Task: estimate the r²SCAN with HSE06 band edges result for a V(Al) center in defect chalcopyrite Al₂HgSe₄ (Wyckoff site 2b, x = 0, y = 0, z = 0.5) (remark: further charges may be stable).
Answer: zero phonon line (hole capture at charge 0) 1.25 eV, relaxation energy (hole capture at charge 0) 0.73 eV, emission peak if radiative (hole capture at charge 0) 0.52 eV and emission width at 300 K (hole capture at charge 0) 0.46 eV

Q: What does r²SCAN+rVV10 give for TiTaS4 [C2/m]?
A: The layer strain when freed is 0.0 %, the layer spacing in the crystal is 5.86 Å and the shortest contact between layers is 3.49 Å.